Calculated properties

crystal	space group	functional	remark	enthalpy of formation [eV/atom]
Ti<sub>5</sub>MoCu<sub>4</sub>	P4/mmm	GGA-PBEsol	-	-0.1
Sn<sub>3</sub>GeTe<sub>4</sub>	R3m	DFT-LDA	doubtful: it includes the strain energy of another functional's geometry	-0.2
SnGe<sub>14</sub>Si	P3m1	SCAN	doubtful: it includes the strain energy of another functional's geometry	0.0
La2Mn3ZnSn4	P-4m2	r2SCAN meta-GGA	not the ground state; doubtful: it includes the strain energy of another functional's geometry	-0.4